Simulation summary

rhombohedral RuRh (R$\bar{3}$m)
functional: DFT (PBEsol)
cell volume per atom: 13.4 Å³ per atom